Li$_2$MgS$_4$Sn in No. 121 was studied in MS1, where its average electron effective mass equals 0.40 m₀.

Within BLYP+D3, Mg$_2$O$_4$SnZn in No. 10 is found to have an average electron effective mass of 0.68 m₀.

Within r²SCAN+D3(BJ), C6H7NO3 in P21/m (at 1.5 GPa) is found to have an average electron effective mass of 2.59 m₀.

Within DFT-r2SCAN, Cu$_2$MgO$_2$Se$_2$Sr$_2$ in No. 139 is found to have an average electron effective mass of 0.22 m₀.

Within TPSS, AgCu$_2$InSe$_4$Ti in No. 111 is found to have an average electron effective mass of 0.82 m₀.

Within DFT-r2SCAN, corundum-type Mg$_4$O$_9$Ta$_2$ in No. 165 (P = 12 GPa) is found to have an average electron effective mass of 1.23 m₀.

O$_8$V$_2$W in No. 35 (-0.5% equibiaxial strain in (001)) was studied in DFT-r2SCAN, where its average electron effective mass equals 0.83 m₀.

Within DFT (LDA), BeCd$_3$Se$_3$Te in No. 160 is found to have an average electron effective mass of 0.10 m₀.

H3Se2 in P1 (at 1 GPa) was studied in r²SCAN+D3(BJ), where its average electron effective mass equals 0.41 m₀.

Within DFT-r2SCAN, Cs2AuBi in Cmcm (-1.5% biaxial strain in the (100) plane) (remark: doubtful) is found to have an average electron effective mass of 0.71 m₀.

Within r²SCAN+D3(BJ)-ATM, C$_{16}$H$_{10}$ZnN$_4$S$_4$ in No. 5 ((010) in-plane biaxial strain of +2%, no out-of-plane cell relaxation) (remark: doubtful) is found to have an average electron effective mass of 2.70 m₀.

GeSi$_5$ in No. 21 (+3% equibiaxial strain in (001)) was studied in DFT-HSE06, where its average electron effective mass equals 0.26 m₀.

Hg$_2$S$_3$SeZn$_2$ in No. 160 was studied in DFT-r2SCAN, where its average electron effective mass equals 0.08 m₀.

Within BLYP+D3, Cs$_2$GeMgS$_4$ in No. 121 (remark: doubtful) is found to have an average electron effective mass of 0.51 m₀.

Within rev-vdW-DF2, SrGe2I6 in C2/m (-1% biaxial strain in the (001) plane) is found to have an average electron effective mass of 0.45 m₀.

HfHgN$_2$ in No. 156 was studied in DFT-PBEsol, where its average electron effective mass equals 0.11 m₀.

pyrochlore indium digermanate (+1.5% equibiaxial strain in (111)) was studied in DFT-PBEsol, where its average electron effective mass equals 0.18 m₀.

Within AM05, Mg$_2$O$_3$Pb in No. 71 is found to have an average electron effective mass of 0.29 m₀.

C$_{10}$H$_{20}$MgO$_{12}$ in No. 2 (P = 1.5 GPa) was studied in optB88-vdW, where its average electron effective mass equals 1.99 m₀.

Within DFT-PBEsol, dicalcium stannate in No. 55 ((010) in-plane biaxial strain of +3%, no out-of-plane cell relaxation) is found to have an average electron effective mass of 0.35 m₀.

Bi$_2$NbRbSe$_6$ in No. 12 was studied in DFT-r2SCAN, where its average electron effective mass equals 0.66 m₀.

Within rev-vdW-DF2, ordered Mo$_{0.75}$W$_{0.25}$O$_3$ in No. 8 ((001) in-plane biaxial strain of +3%, no out-of-plane cell relaxation) (remark: doubtful) is found to have an average electron effective mass of 1.22 m₀.

Within mBJ, Al5Ga3N8 in C222 (+1.5% uniaxial strain along [100], other dimensions held) is found to have an average electron effective mass of 0.37 m₀.

tin(II) oxide in No. 64 (P = 2 GPa) was studied in r²SCAN+D3(BJ), where its average electron effective mass equals 0.28 m₀.

GeTiO3 in P4mm was studied in DFT-HSE06, where its average electron effective mass equals 0.40 m₀.

Within r²SCAN+D3(BJ), As$_2$SSe$_2$ in No. 12 (P = 0.5 GPa) is found to have an average electron effective mass of 0.16 m₀.

carborundum in No. 82 was studied in vdW-DF, where its average electron effective mass equals 0.31 m₀. Experimentally, SiC (α, P63mc) has an electron mass of 0.6 m_e (averaged effective mass).

Within HISS, pyrite-type platinum dinitride ((001) in-plane biaxial strain of +1.6%, no out-of-plane cell relaxation) is found to have an average electron effective mass of 0.61 m₀.

BiHgNaSr in No. 216 ((001) in-plane biaxial strain of -4.5%, no out-of-plane cell relaxation) was studied in DFT-PBEsol (remark: doubtful: the gap is so narrow that the bands may be inverted), where its average electron effective mass equals 0.27 m₀.

C13H10P4O5 in C2 was studied in TASK (remark: doubtful), where its average electron effective mass equals 4.07 m₀.

Within MGGAC, Au$_2$GaInS$_4$ in No. 17 is found to have an average electron effective mass of 0.11 m₀.

Na4SeO5 in I4 (on the lattice of Na4TeO5) was studied in mBJ, where its average electron effective mass equals 1.13 m₀.